Computed values

O_i near Al$_2$O$_3$/Ga-terminated GaAs(001), 0.5 Å into the GaAs from interface 2, the lower cation-terminated (001) face of GaAs against Al2O3, bonded to 1 As + 1 Ga at charge 0, bonded to 1 Al + 2 Ga at charge -2 / HSE06 (remark: one site in one model; its depth differs with its charge; this method missed its lab check) / isotropic HFCC (75As) of the atom with the largest spin population, charge state -1: 91.9 MHz
As on Ga's site with added H near the interface of Al2O3 on cation-terminated In0.5Ga0.5As(001), 3.1 Å inside In$_{0.5}$Ga$_{0.5}$As from interface 1, the cation-terminated top In$_{0.5}$Ga$_{0.5}$As (001) surface capped by Al$_2$O$_3$ / HSE06 (remark: one site in one model; its depth differs with its charge; this method missed its lab check) / isotropic HFCC (75As) of the atom with the largest spin population, charge state 0: 210.9 MHz